| crystal | space group | case | theory | remark | E_surf [J m-2] |
|---|---|---|---|---|---|
| GaBi2Te | P4/mmm | (100) surface | r2SCAN+rVV10 | - | 0.3 |
| Ag2BGaSe4(102) surface | I-4, tetragonal | - | r2SCAN | - | 0.3 |
| HgPb2Sb2(01-15) surface | R-3m, rhombohedral | - | r2SCAN+rVV10 | - | 0.3 |
| SrIn2O4 | Pnma | (101) surface | r2SCAN | - | 1.4 |
| CuO6Sr2Te(101) surface | I4/m, tetragonal | - | r2SCAN | - | 1.1 |
| Al2SeSi(101) surface | I-42d, tetragonal | - | r2SCAN+rVV10 | may be polar | 1.0 |
| CoHf2(100) surface | Fd-3m, cubic | no spin | r2SCAN | - | 2.1 |
| N4Ti2Y3(101) surface | C2/m, monoclinic | - | r2SCAN | - | 1.5 |
| GePtSr(210) surface | P2_13, cubic | - | r2SCAN+rVV10 | - | 1.2 |
| Au6Ca2Si(100) surface | Fm-3m, cubic | - | r2SCAN | - | 0.8 |
| CuIn3P2Se2(001) surface | P-4m2, tetragonal | - | r2SCAN | - | 0.2 |
| alpha-AlCl4Cu(001) surface | - | - | r2SCAN+rVV10 | - | 0.3 |
| cubic double perovskite O6Pb2ScTa(110) surface | - | - | r2SCAN | - | 1.1 |
| MgCd2Te3 | Imm2 | (130) surface | r2SCAN+rVV10 | - | 0.5 |
| O7Sr2Ta2(110) surface | Fd-3m, cubic | - | r2SCAN | may be polar | 1.6 |
| Hg3SSe2(13-3) surface | Cc, monoclinic | - | r2SCAN | - | 0.2 |
| Cd3ZnSe4 | P-43m | (100) surface | r2SCAN | - | 0.5 |
| Ni2Si2U(104) surface | I4/mmm, tetragonal | - | r2SCAN | - | 1.8 |
| Bi2InTe4(0001) surface | R-3m, rhombohedral | - | r2SCAN+rVV10 | - | 0.2 |
| CdMg2Se3(010) surface | Cc, monoclinic | - | r2SCAN+rVV10 | - | 0.6 |
| MoNb6Ru(213) surface | I4/mmm, tetragonal | - | r2SCAN+rVV10 | - | 3.1 |
| H4Ni3O5(101) surface | Pnma, orthorhombic | - | r2SCAN+U | - | 0.2 |
| Bi4S7Sr(010) surface | Cm, monoclinic | - | r2SCAN+rVV10 | - | 0.7 |
| Ag2S3Si(010) surface | Cc, monoclinic | - | r2SCAN+rVV10 | - | 0.6 |